{"compound": "Ti2Nb2Ni2C", "space_group": "I-4m2, tetragonal", "method": "DFT (PBE)", "formation energy [eV/atom]": -0.44}